Simulation summary

compound	space group	system	theory	remark	result
aqueous GeH-Ge at a corner of a ten-atom cage cut from germanium and capped with H, as on a (111) face	-	before any attack on the bond shown by the dash	B3LYP-D4/C-PCM	-	Ge–Ge distance to the leaving group 2.441 angstrom
rutile-type TiO2 with 2 Zn and 4 Ta substituted on the Ti sublattice per 12-formula-unit cell	-	lowest arrangement found, stress-free, space group Cmmm	DFT (PBEsol)	not checked against measurements	calculated bandgap energy 2.20 eV
α-quartz SiO2	P3221	Mg on Si's site next to Mg on Si's site, charge -1, spin 1/2, about C1 symmetry, nucleus: Mg with 4 O at 1.83 to 2.25 Å, part of the defect, 2.25 Å from the atom with the most spin	DD-PBE0 on HSE06 geometries	the isotropic part lacks core polarization	²⁵Mg Fermi contact term a_iso 1.56 MHz; b(²⁵Mg) = (A∥ − a)/2 -0.28 MHz
HfZrO4	Pc	Al on Zr's site next to Al on Zr's site, polar orthorhombic phase, Hf and Zr in alternate (001) planes, charge -1, spin 1/2, about C1 symmetry, nucleus: Al with 5 O at 1.86 to 2.20 Å, part of the defect, 2.74 Å from the atom with the most spin	hybrid DFT (HSE06)	this charge is never the stable one; the isotropic part lacks core polarization	principal ²⁷Al hyperfine coupling of smallest magnitude -3.41 MHz; aluminum-27 A-tensor principal value ranked second by magnitude -5.16 MHz; principal ²⁷Al hyperfine coupling of largest magnitude -5.26 MHz
wurtzite GaN co-doped with Be (25% of cation sites) and Ge (25% of cation sites)	-	stress-free, one quasi-random Ga24Be12Ge12N48 cell	DFT (PBEsol)	not checked against measurements	longitudinal acoustic velocity along c (open circuit) 8.41 km/s
silicon carbide (SiC)	P63mc, No. 186	F interstitial at the Si-core 30° basal Shockley partial dislocation, 4H polytype, Burgers vector 1/3⟨1-100⟩, line along ⟨11-20⟩, glide plane (0001), core structure: glide set, with its core atoms paired along the line, one defect per 12.3 Å of line	DFT (r2SCAN)	not checked against measurements	ε(+1/0) − E_VBM,bulk at the core 1.41 eV; Fermi level above the bulk VBM at which the defect in the bulk changes between charge states +1 and -1 0.52 eV
ScAl	Pm-3m, No. 221	silver substituting for aluminum (Ag_Al), rich limits set by the pure elements or spontaneous vacancies, ignoring other compounds	PBEsol on r2SCAN geometries	not checked against measurements	solution energy of Ag under Sc-rich conditions, relative to bulk Ag -0.56 eV; solution energy of Ag under Al-rich conditions, relative to bulk Ag 0.38 eV
elementary step Al(CH3)2Cl* + NiCl2* → Al(CH3)2Cl2* + NiCl* on Al/Ni-terminated NiAl(110)	-	-	harmonic transition-state theory on r2SCAN+rVV10//rev-vdW-DF2	the same calculation in rev-vdW-DF2 missed its lab check on barriers; further bonds break past the saddle	log₁₀(k1/s⁻¹), forward step, per site with θ = 1 for each adsorbed reactant, T = 200 °C 8.6; log₁₀(k1/s⁻¹), forward step, per site with θ = 1 for each adsorbed reactant, T = 300 °C 9.2; log₁₀(k1/s⁻¹), forward step, per site with θ = 1 for each adsorbed reactant, T = 400 °C 9.7; log10 of the reverse reaction rate per site in s⁻¹ at unit coverages and 300 °C 11.8
non-polar orthorhombic (Pbcn) Hf0.5Zr0.5O2 with Sc on 6.25% of the cation sites and Cl on 3.12% of the anion sites	-	stress-free, one quasi-random Hf15Zr15Sc2O62Cl2 cell	DFT (PBEsol)	not checked against measurements	E − E_Pca2_1 55.5 meV per formula unit
otherwise H-terminated Si(110)	-	loss peak (mostly the Si-H stretch of SiH bonded to three Si) in the infrared difference spectrum (after less before, reacting groups only, field normal to the surface, 20 cm-1 line width) of the step SiH3CH3(g) → SiH3* + CH3* (at two bonded surface atoms (bare Si and bare Si)), 1.3 nm² cell	r2SCAN+rVV10	not checked against measurements; the product may have lower forms	magnitude of the negative IR difference peak per cell, as the intensity of one line of equal height 14 km/mol
gaseous As(OH)(OiPr)2	-	name: hydroxydiisopropoxyarsine	ωB97X-D3(BJ)	-	min. As-O distance (centre to ligand) 1.766 angstrom; max. central atom-ligand distance d(As-O) 1.787 angstrom; minimum bond angle θ(O–As–O) 91 degrees; maximum O-As-O angle 103 degrees
Al(CH3)2 on the Al-terminated (110) surface of Al3Ta precovered with 8.6 Cl/nm²	-	1.4 nm² cell	rev-vdW-DF2	the surface itself rearranges; the layer has a lower arrangement that the search missed; may include a further rebuilding of the surface	net atoms-in-molecules (AIM) charge of the adsorbate 0.85 e; change in surface work function after adsorption -0.30 eV; highest harmonic vibrational frequency of the adsorbate 3033 cm^-1
amorphous CaMgSi2O6	-	reaction Ca-O + NH3 → Ca-NH2 + H-O of one molecule with one Ca-O bond, mean over 3 typical bonds	PBE0-D3(BJ) on r2SCAN+rVV10 geometries	the same calculation in r2SCAN+rVV10 missed its lab check on reaction energies; a learned potential made the glass; the search is unsure in glasses with a metal; many such bonds gave no path; at some sites the attacked bond doesn't fully break; at some sites it includes a lasting rearrangement of the glass	product-state energy with the free molecule plus empty glass as the zero of energy (negative = more stable) 1.57 eV
Al2O3/GaN(0001) interface	-	Ga atom (bonded to 4 N at 1.91 to 2.05 Å; 3.2 Å from the defect's centre; 4.3 Å into the GaN from the interface at the N face (000-1) of GaN) at a Ga vacancy (charge +3; 4.2 Å into the GaN from the interface at the N face (000-1) of GaN) in a stack	PBEsol ΔSCF on HSE06 geometries	atoms' shifts narrowly missed their lab check; one small model of the interface; the glass has partly ordered; atoms move off their sites; not converged with the cell's size	Ga 2p XPS chemical shift relative to the average binding energy inside defect-free GaN 0.78 eV; Ga 2p initial-state shift with respect to the average binding energy in the interior of the GaN without the defect 0.84 eV
second transition state in the aqueous cleavage of the Si-H bond of SiH(SiH3)F-H (a cluster model of silicon) by HF2⁻	-	3 further explicit waters, etchant at 1 mol/L, associative path; at this point: Si-O forms, Si-H breaks and H transfer	ωB97M-V/SMD//B3LYP-D4	-	Wiberg bond order between the central Si and the leaving H 0.34; intrinsic atomic orbital (IAO) charge on the Si center 1.19 e; IAO charge on the leaving H -0.29 e
h-BN	P63/mmc	Al on B's site next to Si on B's site, at the measured lattice, charge 0, spin 1/2, about C1 symmetry, nucleus: Si with 3 N at 1.68 to 1.71 Å, part of the defect and with the most spin	DD-PBE0 on HSE06 geometries	-	atomic spin population (Voronoi partitioning) 0.586 electrons
zinc oxide (ZnO)	-	O vacancy, charge +2	HSE06 (partly with r2SCAN force constants) + T-matrix	not checked against measurements; the defect's scattering is probably a little low; a charged defect's resonance can depend on the cell's size; a lower structure may have been missed; this charge state may not be the stable one	lowest phonon resonance frequency (sharp or broad resonance) in the scattering phase shifts 2.3 THz
vapor-phase abstraction reaction of SiH(CH3)3 with bromine atoms producing Si(CH3)3 and HBr	-	-	PBE0-D3(BJ)//ωB97X-D3(BJ)	-	heat of reaction ΔH at 298 K 17.3 kJ/mol
amorphous oxide of In and Ga in the atomic ratio 3:1	-	H atom (neighbours In at 1.84 Å (which has 4 O), In at 1.93 Å (5 O); nearest O at 2.56 and 2.65 Å; H at 2.06 Å) at an O vacancy holding two H (charge 0; as two H on metals; the missing O was bonded to 4 In; nearest metals In at 2.2 Å, In at 2.2 Å, In at 2.2 Å, In at 2.4 Å and In at 3.7 Å)	LAK on r2SCAN geometries	such values missed their lab check, which had only other elements; a learned potential made the glass	C_Q(²H) 0.069 MHz; asymmetry parameter of the nuclear quadrupole interaction 0.14
SiH3(NMe2) adsorbed on GaAs(100)-(2×2), ending in As dimers with one H each	-	coverage 0.78 per nm², intact	r2SCAN+rVV10	-	slab deformation energy 0.00 eV; adsorbate distortion energy 0.01 eV; interaction energy between the distorted adsorbate and distorted surface -0.47 eV; ΔEc,nl on adsorption (nonlocal dispersion term) -0.30 eV
tantalum diboride (TaB2)	P6/mmm, No. 191	magnesium diffusion via vacancies, on Ta's site, paired with a vacancy of Ta	DFT (r2SCAN)	a structure wasn't relaxed in its final electronic state	Bader charge on Mg in the most stable configuration 1.70 e; Mg magnetic moment in the lowest-energy configuration 0 μ_B; defect-induced volume change upon relaxation, lowest-energy state -4.8 Å^3; closest Mg-B contact in the lowest-energy structure 2.42 angstrom; closest Mg-Ta contact in the lowest-energy structure 3.09 angstrom
dissociation of adsorbed CF2O into adsorbed CFO and F on Rh(100)	-	-	RPBE//rev-vdW-DF2	not checked against measurements	reaction energy E_rxn, non-interacting separate adsorbates -0.87 eV
monoclinic ZrO2	P21/c	Si on Zr's site next to Ti on Zr's site, in its lowest form at each charge	DFT (r2SCAN)	the supercell may bias an open shell's anisotropy; not checked against measurements	lowest eigenvalue of the elastic dipole tensor in charge state -1, with the Fermi level at the VBM (positive for lattice expansion) -10.1 eV; elastic dipole P_mid (intermediate eigenvalue, positive for outward expansion of the crystal), charge -1, EF = VBM -1.2 eV; maximum eigenvalue of the elastic dipole tensor Pij for q = -1 and EF = E_VBM (positive = expansive) 5.6 eV
wurtzite AlN	P63mc	interstitial As, neutral, 1 unpaired electron	DFT (r2SCAN)	-	As self-force constant along the softest principal axis 5.5 eV/Å²; intermediate principal value of the onsite force-constant tensor Φii of the arsenic atom 26.0 eV/Å²; on-site force constant of As along the stiffest direction 37.5 eV/Å²